Al₆O [R3̄m]; PET-OMAD-S (machine-learned potential); lowest optical phonon at the zone centre (negative if imaginary) 106.9 cm⁻¹
MgY₂HfO₆ [R3̄]; r2SCAN0; theoretical band gap 7.34 eV